Task: estimate the MACE-MPA-0 (machine-learned potential) result for monoclinic YLuTa2O8 (P2, #3).
Answer: heat of formation -3.4 eV/atom